DFT results

EuGaGe (space group P-3m1, No. 164)
functional: r2SCAN meta-GGA
shear modulus: 45 GPa
Young's modulus: 106 GPa

YPt2Si2 (space group I4/mmm, No. 139), spin polarisation off
functional: r2SCAN meta-GGA
shear modulus: 38 GPa
Young's modulus: 107 GPa

Ni3Pb2S2 (space group R-3m)
functional: r2SCAN meta-GGA
shear modulus: 27 GPa
Young's modulus: 73 GPa

PdAu2Bi3 (space group R3m, No. 160)
functional: r2SCAN meta-GGA
shear modulus: 13 GPa
Young's modulus: 38 GPa

UAsSe (space group P4/nmm, No. 129)
functional: r2SCAN meta-GGA
shear modulus: 51 GPa
Young's modulus: 128 GPa

IrTe (space group P63/mmc, No. 194)
functional: r2SCAN meta-GGA
shear modulus: 27 GPa
Young's modulus: 77 GPa

WSi2N4 (space group P63/mmc, No. 194)
functional: r2SCAN+rVV10
shear modulus: 102 GPa
Young's modulus: 248 GPa

Rb3Ca2Br6F (space group I4/mmm, No. 139)
functional: r2SCAN+rVV10
shear modulus: 9 GPa
Young's modulus: 24 GPa

Os2NbAl (space group Fm-3m, No. 225)
functional: r2SCAN meta-GGA
shear modulus: 150 GPa
Young's modulus: 381 GPa

LiV2O4 (space group Fd-3m)
functional: r2SCAN meta-GGA
shear modulus: 69 GPa
Young's modulus: 180 GPa

Nb3Zn (space group Pm-3n)
functional: r2SCAN meta-GGA
shear modulus: 54 GPa
Young's modulus: 146 GPa

Ta (space group Im-3m)
functional: DFT (PBE)
shear modulus: 65 GPa
Young's modulus: 175 GPa
lab value: shear modulus = 68.9 GPa, Young's modulus = 190 GPa (wire, 0.08 mm diameter)

ZrW2 (space group P63/mmc, No. 194), spin polarisation off
functional: r2SCAN meta-GGA
shear modulus: 87.8 GPa
Young's modulus: 233 GPa

LaOBr (space group P4/nmm, No. 129)
functional: r2SCAN+rVV10
shear modulus: 35 GPa
Young's modulus: 87 GPa

ThCl2F2 (space group P21/m)
functional: r2SCAN+rVV10
shear modulus: 15.3 GPa
Young's modulus: 40.4 GPa

ErPdB4 (space group I4/mmm)
functional: r2SCAN meta-GGA
shear modulus: 113 GPa
Young's modulus: 284 GPa

Lu3PdPt2Sn3 (space group P-62m, No. 189)
functional: r2SCAN meta-GGA
shear modulus: 37 GPa
Young's modulus: 100 GPa

CsLuSe2 (space group P63/mmc, No. 194)
functional: r2SCAN meta-GGA
shear modulus: 25 GPa
Young's modulus: 61 GPa

SrMgSn (space group Pnma)
functional: DFT (PBE)
shear modulus: 26 GPa
Young's modulus: 64 GPa

Sc2InCl5F2 (space group P2/m, No. 10)
functional: r2SCAN+rVV10
shear modulus: 9 GPa
Young's modulus: 25 GPa

Pd3O4 (space group Pm-3n)
functional: DFT (PBE)
shear modulus: 41 GPa
Young's modulus: 113 GPa

2H-LiTaS2 (space group P63/mmc)
functional: r2SCAN meta-GGA
shear modulus: 65.2 GPa
Young's modulus: 158 GPa

VMnB8 (space group P2/m, No. 10)
functional: r2SCAN meta-GGA
shear modulus: 258 GPa
Young's modulus: 579 GPa

SrCaGa3Al (space group P3m1, No. 156)
functional: r2SCAN meta-GGA
shear modulus: 36 GPa
Young's modulus: 85 GPa